Calculations on a substitutional Eu impurity at the Ga site in GaN (1 in every 18 substituted) with HISS yield a calculated gap between filled and empty levels of 3.670 eV, a net spin moment of the cell of 6 μB and a largest spin moment on one atom of 5.931 μB.
With DFT (PBEsol), we obtain for a neutral Si vacancy (site 7 of 11) in SnSi11 (Pm) (cell size N_atoms = 24) a calculated gap between filled and empty levels of 0.000 eV.
Calculations on a neutral P vacancy (next to 1 Ga and 3 In) in In3GaP3Sb (Amm2) (cell size N_atoms = 32) with DFT (PBEsol) yield a calculated gap between filled and empty levels of 0.000 eV.
Calculations on CdHgS2 (R3m) with DFT (LDA) yield a calculated gap between filled and empty levels of 0.000 eV.
With SG4, we obtain for a substitutional Al impurity at the Hg site (next to 4 Te) in Cd3Hg2STe4 (R3m) (1 in every 8 substituted) a calculated gap between filled and empty levels of 0.000 eV.
Calculations on In substituting for Sn in TlSnCl3 (P-1) (1 in 6) with DD-PBE0 yield a calculated gap between filled and empty levels of 1.756 eV, a net spin moment of the cell of 1 μB and a largest spin moment on one atom of 0.409 μB.
With DFT (PBEsol), we obtain for a neutral Ge vacancy (site 2 of 6) in Sn5Ge6Si5 (P1) (32-atom cell) a calculated gap between filled and empty levels of 0.000 eV.
With DD-PBE0, we obtain for a neutral F vacancy in K2PdF4 (P4/mmm) (cell size N_atoms = 28) a calculated gap between filled and empty levels of 6.017 eV, a net spin moment of the cell of 1 μB and a largest spin moment on one atom of 0.693 μB.
Calculations on a substitutional Ta impurity at the Ag site in alpha-AgAlO2 (1 in every 7 substituted) with hybrid DFT (HSE06) yield a calculated gap between filled and empty levels of 1.003 eV and a net spin moment of the cell of 2 μB.
Calculations on a neutral Sn vacancy (next to 5 S and 1 Te) in a sheet of Sn2S3Te (36-atom cell) with HISS yield a calculated gap between filled and empty levels of 1.082 eV.
Calculations on a substitutional Li impurity at the Te site in α-TeO2 (doped with 6.25% lithium) with DD-r2SCANH yield a calculated gap between filled and empty levels of 1.853 eV, a net spin moment of the cell of 1 μB and a largest spin moment on one atom of 0.211 μB.
Calculations on a substitutional Ta impurity at the Zn site in chalcopyrite ZnSnAs2 (doped with 10% tantalum) with DFT (PBEsol) yield a calculated gap between filled and empty levels of 0.000 eV.